{"compound": "Mg2SiS4", "space_group": "I-4", "method": "PBE", "density [g/cm^3]": 2.13, "energy relative to competing phases [meV per atom]": 80, "E_coh per atom [eV atom⁻¹]": 3.89}
{"compound": "ScMn2Ga", "space_group": "Pmmn", "method": "r2SCAN", "density [g/cm^3]": 5.83, "E_coh per atom [eV atom⁻¹]": 3.55, "DOS at the Fermi level [per eV per atom]": 0.56}